Q: What does HSE06 hybrid DFT give for LaY₂B₆ [R3̄m, No. 166] (+1% equibiaxial strain in (0001))?
A: The density of states within about 0.2 eV of the Fermi level is 0.318 states/eV per atom.

Task: estimate the WC result for BaMgAu [P4/nmm, No. 129] (remark: doubtful: it relaxed to a cell whose proportions differ from the given one's by over 8%).
Answer: density of states within about 0.2 eV of the Fermi level 0.759 states/eV per atom

Q: What does r2SCAN meta-GGA give for Hg₂SnGeSb₃P [P1, No. 1]?
A: The density of states within about 0.2 eV of the Fermi level is 0.027 states/eV per atom.

Q: What does BLYP give for IrNiSi [P4/nmm]?
A: The density of states within about 0.2 eV of the Fermi level is 0.764 states/eV per atom.

Task: estimate the MS1 result for TiSn2S2Te2Se2 [C2/m] (remark: doubtful).
Answer: density of states within about 0.2 eV of the Fermi level 0.230 states/eV per atom

Task: estimate the DFT (PBEsol) result for CoIr3 [Pm-3m].
Answer: density of states within about 0.2 eV of the Fermi level 1.407 states/eV per atom and mean Fermi velocity 4.039 10⁵ m/s

Q: What does TM give for Y₂SnC [P6₃/mmc, No. 194] (-1.2% [112̄0] uniaxial strain)?
A: The density of states within about 0.2 eV of the Fermi level is 0.368 states/eV per atom.

Task: estimate the r2SCAN meta-GGA result for Ni3Pd3InSn [Pm] (+2% biaxial strain in the (010) plane).
Answer: density of states within about 0.2 eV of the Fermi level 0.692 states/eV per atom, energy relative to the unstrained cell 8.694 meV/atom and mean in-plane stress, positive in tension 4.700 GPa

Task: estimate the DFT (PBEsol) result for Pt₂Zn [Fd3̄m, No. 227].
Answer: density of states within about 0.2 eV of the Fermi level 0.970 states/eV per atom

Q: What does HSE06 hybrid DFT give for SrAuIn₃ [I4mm, No. 107]?
A: The density of states within about 0.2 eV of the Fermi level is 0.301 states/eV per atom.

Q: What does DFT (PBEsol) give for Rh₄NiFe₅ [P3m1, No. 156]?
A: The density of states within about 0.2 eV of the Fermi level is 1.521 states/eV per atom, the spin polarisation near the Fermi level is 5.06 % and the largest spin moment on one atom is 2.654 μB.

Task: estimate the MVS result for ScRhPtSn [I4̄m2, No. 119] (+4.5% equibiaxial strain in (110)).
Answer: density of states within about 0.2 eV of the Fermi level 0.476 states/eV per atom and mean Fermi velocity 2.671 10⁵ m/s

Q: What does LDA (VWN) give for NpAl3 [Pm-3m] (+3% uniaxial strain along [110]) (remark: not the ground state)?
A: The density of states within about 0.2 eV of the Fermi level is 2.000 states/eV per atom, the mean Fermi velocity is 1.157 10⁵ m/s, the spin polarisation near the Fermi level is 73.86 % and the largest spin moment on one atom is 3.346 μB.
In experiments on unstrained NpAl3 (AuCu3 type, Pm-3m), the ordered moment is 1.2 μB (for Np, neutron diffraction or Mössbauer).

Q: What does SCAN+rVV10 give for Mg₂Sc₆O [Fm3̄m, No. 225] (-1.5% equibiaxial strain in (110))?
A: The density of states within about 0.2 eV of the Fermi level is 0.942 states/eV per atom, the energy relative to the unstrained cell is 5.072 meV/atom and the mean in-plane stress, positive in tension is -2.073 GPa.

Q: What does DFT (PBEsol) give for RhNi₃ [Pmmn, No. 59]?
A: The density of states within about 0.2 eV of the Fermi level is 1.423 states/eV per atom, the spin polarisation near the Fermi level is -61.10 %, the shear modulus (Hill average) is 84.80 GPa, the Young's modulus (Hill average) is 227.3 GPa, the largest spin moment on one atom is 0.804 μB and the Poisson's ratio (Hill average) is 0.341.

Q: What does SOGGA11 give for CeRhIn [P6̄2m, No. 189] (-1.5% equibiaxial strain in (0001))?
A: The density of states within about 0.2 eV of the Fermi level is 1.539 states/eV per atom, the energy relative to the unstrained cell is 3.838 meV/atom and the mean in-plane stress, positive in tension is -1.312 GPa.

Q: What does BEEF-vdW give for HfTa₂CrC₃ [R3m, No. 160]?
A: The density of states within about 0.2 eV of the Fermi level is 0.696 states/eV per atom.

Q: What does r2SCAN meta-GGA give for Co4Al3Si [R3] (+3.6% shear strain between [1-100] and [0001])?
A: The density of states within about 0.2 eV of the Fermi level is 0.751 states/eV per atom, the energy relative to the unstrained cell is 4.932 meV/atom and the shear stress is 3.787 GPa.

Q: What does DFT (PBEsol) give for CoAgCu₃ [R3m, No. 160] (-1% equibiaxial strain in (0001))?
A: The density of states within about 0.2 eV of the Fermi level is 0.567 states/eV per atom, the spin polarisation near the Fermi level is -46.38 %, the largest spin moment on one atom is 1.565 μB, the energy relative to the unstrained cell is 2.839 meV/atom and the mean in-plane stress, positive in tension is -3.490 GPa.

Q: What does DFT (PBEsol) give for AgRh₇ [R3̄m, No. 166]?
A: The density of states within about 0.2 eV of the Fermi level is 1.217 states/eV per atom.

Q: What does AM05 give for Ti2Se [P63/mmc] (on the lattice of Hf2Se)?
A: The density of states within about 0.2 eV of the Fermi level is 0.815 states/eV per atom.

Task: estimate the TASK result for Ta₃VC₄ [Pm3̄m, No. 221] (+1.6% axial strain along [001] at fixed cross-section).
Answer: density of states within about 0.2 eV of the Fermi level 0.434 states/eV per atom

Q: What does r2SCAN meta-GGA give for YUO₄ [P4/mmm, No. 123] (remark: doubtful)?
A: The density of states within about 0.2 eV of the Fermi level is 0.175 states/eV per atom and the spin polarisation near the Fermi level is 99.98 %.

Task: estimate the r2SCAN meta-GGA result for Ba₃GeAlSn₂ [Imm2, No. 44] (-3% [100] uniaxial strain).
Answer: density of states within about 0.2 eV of the Fermi level 0.494 states/eV per atom, energy relative to the unstrained cell 6.582 meV/atom and uniaxial stress, positive in tension -1.980 GPa